First-principles data

formula & space group & case & method & result \\
\hline
monoclinic ordered Si$_{0.5}$Ge$_{0.25}$Sn$_{0.25}$ & #6 & Pb-for-Sn substitution (next to 3 Ge and 1 Si), under +1.5% of biaxial strain in the (010) plane ({11-20} on the underlying hexagonal axes), 12.5% Pb & PBE & lattice parameter a 7.239 Å; cell length b 4.099 Å; c lattice constant 7.274 Å; mean distance between the dopant and its 4 nearest neighbours 2.676 Å; volume change per atom 0.119 % \\
monoclinic tantalum niobium vanadium oxide Ta$_{2}$NbVO$_{10}$ & #6 & N-for-O substitution (site 2 of 10), 5% N & PBEsol & M$_{tot}$ per cell 1 Bohr magnetons; highest spin moment of any atom 0.741 Bohr magnetons \\